gas-phase reaction BiMe2Br → BiMe2 + Br / a collision-limit estimate on ωB97M-V//PBE0-D3(BJ) (remark: not checked against measurements) / log10 of an upper bound on the high-pressure rate constant in s⁻¹ at 200 °C: -13.4 / log10 of an upper bound on the high-pressure rate constant in s⁻¹ at 300 °C: -8.3 / log10 of an upper bound on the high-pressure rate constant in s⁻¹ at 400 °C: -4.6
gas-phase reaction TaCl4(OtBu) → TaCl3(OtBu) + Cl / a collision-limit estimate on ωB97M-V//PBE0-D3(BJ) (remark: not checked against measurements) / log10 of an upper bound on the high-pressure rate constant in s⁻¹ at 200 °C: -23.4 / log10 of an upper bound on the high-pressure rate constant in s⁻¹ at 300 °C: -16.2 / log10 of an upper bound on the high-pressure rate constant in s⁻¹ at 400 °C: -11.2
gas-phase reaction GeMe3(CF3) → GeMe2(CF3) + Me / a collision-limit estimate on r2SCAN-D4//PBE0-D3(BJ) (remark: not checked against measurements) / log10 of an upper bound on the high-pressure rate constant in s⁻¹ at 200 °C: -15.8 / log10 of an upper bound on the high-pressure rate constant in s⁻¹ at 300 °C: -9.8 / log10 of an upper bound on the high-pressure rate constant in s⁻¹ at 400 °C: -5.5
gas-phase reaction Ga(GeH3)Cl2 → GaCl2 + GeH3 / a collision-limit estimate on r2SCAN-D4//PBE0-D3(BJ) (remark: not checked against measurements) / log10 of an upper bound on the high-pressure rate constant in s⁻¹ at 200 °C: -11.3 / log10 of an upper bound on the high-pressure rate constant in s⁻¹ at 300 °C: -6.2 / log10 of an upper bound on the high-pressure rate constant in s⁻¹ at 400 °C: -2.7
gas-phase reaction SnF4(C2H4) → SnF4 + C2H4 / a collision-limit estimate on r2SCAN-D4//PBE0-D3(BJ) (remark: not checked against measurements; a ligand is only loosely held) / log10 of an upper bound on the high-pressure rate constant in s⁻¹ at 200 °C: 12.1 / log10 of an upper bound on the high-pressure rate constant in s⁻¹ at 300 °C: 12.8
gas-phase reaction Hf(NiPr2)(OMe)3 → Hf(OMe)3 + NiPr2 / a collision-limit estimate on ωB97M-V//PBE0-D3(BJ) (remark: not checked against measurements) / log10 of an upper bound on the high-pressure rate constant in s⁻¹ at 200 °C: -19.9 / log10 of an upper bound on the high-pressure rate constant in s⁻¹ at 300 °C: -12.6 / log10 of an upper bound on the high-pressure rate constant in s⁻¹ at 400 °C: -7.5
gas-phase reaction Fe(hfac)3 → Fe(hfac)2 + hfac, hfac: hexafluoroacetylacetonato / a collision-limit estimate on r2SCAN-D4//PBE0-D3(BJ) (remark: not checked against measurements; a ground state's spin is unsure) / log10 of an upper bound on the high-pressure rate constant in s⁻¹ at 200 °C: -6.4 / log10 of an upper bound on the high-pressure rate constant in s⁻¹ at 300 °C: -1.6 / log10 of an upper bound on the high-pressure rate constant in s⁻¹ at 400 °C: 1.8
gas-phase reaction NbF4(NCO) → NbF4 + NCO / a collision-limit estimate on r2SCAN-D4//PBE0-D3(BJ) (remark: not checked against measurements) / log10 of an upper bound on the high-pressure rate constant in s⁻¹ at 200 °C: -23.7 / log10 of an upper bound on the high-pressure rate constant in s⁻¹ at 300 °C: -16.3 / log10 of an upper bound on the high-pressure rate constant in s⁻¹ at 400 °C: -11.0
gas-phase reaction SnH3(OtBu) → SnH2(OtBu) + H / a collision-limit estimate on ωB97M(2)//PBE0-D3(BJ) (remark: not checked against measurements) / log10 of an upper bound on the high-pressure rate constant in s⁻¹ at 200 °C: -17.5 / log10 of an upper bound on the high-pressure rate constant in s⁻¹ at 300 °C: -11.5 / log10 of an upper bound on the high-pressure rate constant in s⁻¹ at 400 °C: -7.3
gas-phase reaction CoCl2(PMe3) → CoCl2 + PMe3 / a collision-limit estimate on PBE0-D3(BJ) (remark: not checked against measurements; a ground state's spin is unsure) / log10 of an upper bound on the high-pressure rate constant in s⁻¹ at 200 °C: 2.1 / log10 of an upper bound on the high-pressure rate constant in s⁻¹ at 300 °C: 4.6 / log10 of an upper bound on the high-pressure rate constant in s⁻¹ at 400 °C: 6.5
gas-phase reaction Ag(hfac)(SMe2) → Ag(hfac) + Me2S, hfac: hexafluoroacetylacetonato / a collision-limit estimate on ωB97M(2)//PBE0-D3(BJ) (remark: not checked against measurements) / log10 of an upper bound on the high-pressure rate constant in s⁻¹ at 200 °C: 5.0 / log10 of an upper bound on the high-pressure rate constant in s⁻¹ at 300 °C: 7.3 / log10 of an upper bound on the high-pressure rate constant in s⁻¹ at 400 °C: 9.0
gas-phase reaction ReF2 → ReF + F / a collision-limit estimate on ωB97M-V//PBE0-D3(BJ) (remark: not checked against measurements; a ground state's spin is unsure) / log10 of an upper bound on the high-pressure rate constant in s⁻¹ at 200 °C: -41.3 / log10 of an upper bound on the high-pressure rate constant in s⁻¹ at 300 °C: -31.2 / log10 of an upper bound on the high-pressure rate constant in s⁻¹ at 400 °C: -24.1